{"compound": "CdSb2Se4", "space_group": "R-3m", "method": "r2SCAN+rVV10", "net moment [μB/atom]": 0.0}
{"compound": "Sr2LaN2", "space_group": "P-3m1", "method": "DFT (r2SCAN)", "net moment [μB/atom]": 0.0}